Computed values

Calculations on the AcAg (110) surface [Pm-3m] with r2SCAN meta-GGA yield a surface energy per unit area of 0.75 J/m².

With r²SCAN+D4, we obtain for the Sb$_8$Te$_3$ (01-18) surface [R-3m] a surface energy per unit area of 0.43 J/m².

With r2SCAN meta-GGA, we obtain for the (30-31) surface of SmRh3Si2 [P6/mmm] a surface energy per unit area of 1.89 J/m².

Calculations on the O$_{14}$S$_4$Te (11-2) surface [P2$_1$/c] with r²SCAN+rVV10 yield a surface energy per unit area of 0.23 J/m².

With r2SCAN meta-GGA, we obtain for the AuCdSr (210) surface [Pnma] a surface energy per unit area of 0.62 J/m².

Calculations on the Be$_2$CuGaSe$_4$ (110) surface [I-4] with r²SCAN+rVV10 yield a surface energy per unit area of 1.04 J/m².

Calculations on the Bi$_{16}$CO$_{40}$S$_7$ (001) surface [P1] with r2SCAN meta-GGA yield a surface energy per unit area of 0.50 J/m².

With r2SCAN meta-GGA, we obtain for the Ni$_2$PZn (111) surface [Pnma] (spin-restricted) a surface energy per unit area of 1.33 J/m².

With r²SCAN+D4, we obtain for the (010) surface of Ge3TeSe2 [Cm] a surface energy per unit area of 0.38 J/m².

Calculations on the (211) surface of YMoB4 [Pbam] with r2SCAN meta-GGA yield a surface energy per unit area of 2.48 J/m².

Calculations on the NbPdSi (001) surface [Pnma] with DFT-LDA yield a surface energy per unit area of 2.64 J/m².

Calculations on the xenotime holmium orthophosphate (310) surface with r2SCAN meta-GGA yield a surface energy per unit area of 0.99 J/m².